PBEsol ΔSCF on r2SCAN+rVV10 geometries gives a C atom (in C2H5O; bonded to 2 H, O and C) of reacted EtOH (split into C2H5O (on Si) and H (on C)) on bare (11-20) face of 4H-SiC (areal coverage of 0.93 per square nanometer) (remark: not checked against measurements; other products may be lower) a core-level C 1s binding-energy shift (relative to C bonded to 2 H, O and C in gaseous EtOH) of -1.26 eV.

r2SCAN ΔSCF on r2SCAN+rVV10 geometries gives a C atom (in C14H17Ru; bonded to H and 2 C, and to 3 Ta of the surface) of reacted Ru(EtCp)2 (split into C14H17Ru (on Ta) and H (on Ta)) on clean (110) surface of tantalum (areal coverage of 0.81 per square nanometer) (remark: not checked against measurements; other products may be lower) a core-level C 1s binding-energy shift (relative to C bonded to H, 2 C and Ru in gaseous Ru(EtCp)2, the higher in binding energy of 2 such, after adding the adsorbate-free surface's work function) of -0.46 eV, an initial-state part of the C 1s shift (relative to C bonded to H, 2 C and Ru in gaseous Ru(EtCp)2, the higher in binding energy of 2 such, after adding the adsorbate-free surface's work function) of 2.24 eV and a final-state (screening) part of the C 1s shift (relative to C bonded to H, 2 C and Ru in gaseous Ru(EtCp)2, the higher in binding energy of 2 such, after adding the adsorbate-free surface's work function) of -2.70 eV.

HSE06 ΔSCF on r2SCAN+rVV10 geometries gives a C atom (in CH3; bonded to 3 H, and to In of the surface) of the adsorbed product of the step AlMe3 → AlMe2* + Me* on clean InAs(110) (areal coverage of 0.64 per square nanometer) (remark: not checked against measurements; the product may have lower forms) a core-level C 1s binding-energy shift (relative to C bonded to 3 H and Al in gaseous AlMe3) of -1.79 eV.

HSE06 ΔSCF on r2SCAN+rVV10 geometries predicts that a C atom (bonded to 2 H, O and C; one of 5 alike) of intact adsorbed Ta(OEt)5 on hydroxylated (0001) surface of α-Al2O3 with a bridging OH density of 15.3 nm⁻² (areal coverage of 0.73 per square nanometer) (remark: not checked against measurements) has a core-level C 1s binding-energy shift (relative to C bonded to 2 H, O and C in gaseous Ta(OEt)5) of -0.98 eV.

PBEsol ΔSCF on r2SCAN+rVV10 geometries predicts that a C atom (in C6H16NSi; bonded to 2 H, N and C; one of 2 alike) of the adsorbed product of the step O-H* + SiMe3(NEt2) → O-SiMe2(NEt2)* + CH4 on OH-terminated α-cristobalite SiO2(101) bearing 4.9 single Si–OH groups per square nanometer (areal coverage of 0.61 per square nanometer) (remark: not checked against measurements; the product may have lower forms) has a core-level C 1s binding-energy shift (relative to C bonded to 2 H, N and C in gaseous SiMe3(NEt2)) of 0.00 eV.

HSE06 ΔSCF on r2SCAN+rVV10 geometries predicts that a C atom (bonded to 3 H and C; one of 3 alike) of intact adsorbed AlEt3 on Si(100)-(2×1), with one F on each dimer atom (coverage 0.85 per nm²) (remark: not checked against measurements; at best metastable, as a reacted form is lower) has a core-level C 1s binding-energy shift (relative to C bonded to 3 H and C in gaseous AlEt3) of -0.98 eV.

r2SCAN ΔSCF on r2SCAN+rVV10 geometries predicts that a C atom (in C2H6In; bonded to 3 H and In; one of 2 alike) of the adsorbed product of the step InMe3 → InMe2* + Me* on bare wurtzite ZnO(10-10) surface (areal coverage of 0.75 per square nanometer) (remark: not checked against measurements; the product may have lower forms) has a core-level C 1s binding-energy shift (relative to C bonded to 3 H and In in gaseous InMe3) of -0.31 eV, an initial-state part of the C 1s shift (relative to C bonded to 3 H and In in gaseous InMe3) of 0.98 eV and a final-state (screening) part of the C 1s shift (relative to C bonded to 3 H and In in gaseous InMe3) of -1.29 eV.

PBEsol ΔSCF on r2SCAN+rVV10 geometries gives a C atom (in C5HF6O2; bonded to H and 2 C) of reacted hexafluoroacetylacetone (enol) (split into C5HF6O2 (on Y) and H (on O)) on fluorinated bixbyite Y2O3(111) with a bridging fluorine density of 3.1 × 10¹⁴ cm⁻² (areal coverage of 0.52 per square nanometer) (remark: not checked against measurements; other products may be lower; less sure, as electrons probably drifted into a level that the hole pulls down) a core-level C 1s binding-energy shift (relative to C bonded to H and 2 C in gaseous Hhfac) of -1.89 eV.

PBEsol ΔSCF on r2SCAN+rVV10 geometries predicts that a C atom (in C9H15Pt; bonded to H, 2 C and Pt, and to Ru of the surface; C-C 1.46 to 1.48 Å, C-Pt 2.42 Å, C-surface Ru 2.24 Å; one of 2 alike) of the adsorbed product of the step Pt(MeCp)Me3 → C9H15Pt* + H* (Pt(MeCp)Me3 dissociates at a C-H bond of the ring's methyl) on clean (0001) surface of ruthenium (areal coverage of 0.99 per square nanometer) (remark: not checked against measurements; the product may have lower forms) has a core-level C 1s binding-energy shift (relative to C bonded to H, 2 C and Pt in gaseous Pt(MeCp)Me3, C-C 1.43 Å, C-Pt 2.33 Å, after adding the adsorbate-free surface's work function) of -0.20 eV.

r2SCAN ΔSCF on r2SCAN+rVV10 geometries gives a C atom (in C6H14N; bonded to H, N and 2 C; C-N 1.48 Å, C-C 1.53 Å) of the adsorbed product of the step SiH3* → SiH2* + H* (earlier: SiH3(NiPr2) dissociates at its bond to NiPr2) on bare, unpassivated (101) surface of the anatase polymorph of TiO2 (areal coverage of 0.86 per square nanometer) (remark: not checked against measurements; the product may have lower forms) a core-level C 1s binding-energy shift (relative to C bonded to H, N and 2 C in gaseous SiH3(NiPr2)) of -0.99 eV, an initial-state part of the C 1s shift (relative to C bonded to H, N and 2 C in gaseous SiH3(NiPr2)) of 0.38 eV and a final-state (screening) part of the C 1s shift (relative to C bonded to H, N and 2 C in gaseous SiH3(NiPr2)) of -1.37 eV.

RPBE ΔSCF on r2SCAN+rVV10 geometries predicts that a C atom (bonded to 3 F and C; one of 2 alike) of intact adsorbed hexafluoroacetylacetone (enol) on Mo(110) with one threefold-site O atom per two top-layer Mo atoms (2×1 periodicity) (areal coverage of 0.89 per square nanometer) (remark: not checked against measurements; at best metastable, as a reacted form is lower) has a core-level C 1s binding-energy shift (relative to C bonded to 3 F and C in gaseous Hhfac, a mean over 2 such atoms, after adding the adsorbate-free surface's work function) of -2.17 eV.

PBEsol ΔSCF on r2SCAN+rVV10 geometries predicts that a C atom (in C2H6In; bonded to 3 H and In; one of 2 alike) of the adsorbed product of the step S-H* + InMe3 → S-InMe2* + CH4 on zinc-blende ZnS(110) with 1 H2S per top Zn (⅓ dissociated into SH and H) (areal coverage of 0.82 per square nanometer) (remark: not checked against measurements; the surface is metastable, as it has a lower form; the product may have lower forms) has a core-level C 1s binding-energy shift (relative to C bonded to 3 H and In in gaseous InMe3) of -0.88 eV.